Computed values

Crystal & Space group & Case & Method & Remark & Workfunction [eV] \\
\hline
MnCr$_{2}$WO$_{8}$ & #65 & (100) slab, t$_{film}$ = 9.5 Å & WC & not the ground state & 5.45 \\
HfZrTi$_{2}$Se$_{8}$ & - & 2D sheet & DFT-LDA & - & 5.56 \\
Y2Sb & - & (001) film, about 8 Å thick & DFT-LDA & - & 2.91 \\
Zn2WMoN4 & P-6m2 & (11-20) surface, 4.3 Å film & rev-vdW-DF2 & - & 4.41 \\
RhPt$_{2}$Ga$_{2}$ & #164 & (11$\bar{2}$0) slab, t$_{film}$ = 8.2 Å & HSE & - & 4.80 \\
Hf2ZnIn & - & (110) film, about 8 Å thick & r²SCAN & - & 3.97 \\
iridium monoboride (IrB) & #62 & (010) slab, t$_{film}$ = 5.7 Å & r²SCAN & - & 5.06 \\
Rh$_{4}$Pt$_{5}$Zn & #123 & (110) slab, t$_{film}$ = 3.9 Å & r²SCAN & - & 5.47 \\
Cu$_{2}$RhSe$_{4}$ & #10 & (001) slab, t$_{film}$ = 17.1 Å & HSEsol & - & 5.48 \\
La$_{2}$YNi$_{2}$B$_{2}$N$_{3}$ & #139 & (100) slab, t$_{film}$ = 7.3 Å & vdW-DF2 & - & 3.41 \\
HfTi$_{3}$Bi$_{2}$P$_{2}$ & #156 & (11$\bar{2}$0) slab, t$_{film}$ = 9.2 Å & r²SCAN & - & 4.22 \\
Ca$_{2}$IrZn$_{6}$ & #164 & (0001) slab, t$_{film}$ = 11.9 Å & r²SCAN & - & 4.03 \\